DFT results

| Formula | Space group | Case | Method | Remark | Result |
|---|---|---|---|---|---|
| amorphous InGaZnO4 of low density (4.75 g/cm³) | - | In atom (with a share of the trapped electrons; neighbours O at 2.27, 2.27, 2.29 and 2.40 Å; nearest metal Zn at 2.68 Å; 1.6 Å from the defect) at an O vacancy (charge 0; the missing O was bonded to 1 In and 3 Zn; nearest metals Zn at 1.6 Å, In at 1.6 Å, Zn at 2.3 Å, Zn at 3.0 Å and Zn at 3.1 Å) | r²SCAN | a learned potential made the glass; includes a lasting rearrangement of the glass | gain of s electrons in the atom's sphere (relative to the same atom without the defect) 0.20 |
| methylated amorphous SiO2 with 2.8 Si-CH3/nm² and 1.4 OH/nm² (model of SiOCH) | - | reaction O-H* + GeCl4 → O-GeCl3* + HCl, 1.45 nm² cell | r2SCAN+rVV10 | one patch of a glass that a learned potential made; the slab may have a lower form | length of the new Ge-O bond in the product 1.73 Å |
| the reaction Ru(C2H5)Cp(CO)2* + O* → Ru(C2H4)Cp(CO)2* + OH* on Ru(0001) precovered with 7.5 O per nm² | - | 1.59 nm² cell | harmonic transition-state theory on r2SCAN+rVV10//rev-vdW-DF2 | the same calculation in rev-vdW-DF2 missed its lab check on clean surfaces' barriers; an adsorbed state may be short-lived; may be too fast, as any rise to the separated fragments isn't counted | log10 of the forward rate constant in s⁻¹ (200 °C, per site at unit coverages) -2.7; log10 of the forward rate constant in s⁻¹ (300 °C, per site at unit coverages) 0.1; log10 of the forward rate constant in s⁻¹ (400 °C, per site at unit coverages) 2.1 |
| monoclinic HfO2 | P2_1/c, no. 14 | F–F complex (F_O–F_i), charge +1, spin 1/2, on the O site with 3 Hf at a mean 2.08 Å, about C1 symmetry, nucleus: Hf with 7 O at 2.04 to 2.24 Å, 4.24 Å from the atom with the most spin | PBEsol on HSE06 geometries | a lower, rearranged state exists | net spin on the atom (in its Voronoi cell) 0.007 electrons |
| Mo | Im-3m, no. 229 | Se replacing Mo at the peak of the γ-surface path for a 1/2[11-1] displacement on (112) | RPBE on r2SCAN geometries | not checked against measurements | segregation energy (on the site nearest the fault plane, negative if bound) -1.239 eV |
| bare NiAl(110) | - | C atom (in CF; bonded to F, and to 2 Ni and 2 Al of the surface) of reacted CF2 (split into CF (on Al and Ni) and F (on Al)), coverage 1.08 per nm² | r2SCAN ΔSCF on r2SCAN+rVV10 geometries | not checked against measurements; other products may be lower | core-level C 1s binding-energy shift (relative to C bonded to 2 F in gaseous CF2, after adding the adsorbate-free surface's work function) -8.98 eV; initial-state part of the C 1s shift (relative to C bonded to 2 F in gaseous CF2, after adding the adsorbate-free surface's work function) -2.63 eV; final-state (screening) part of the C 1s shift (relative to C bonded to 2 F in gaseous CF2, after adding the adsorbate-free surface's work function) -6.35 eV |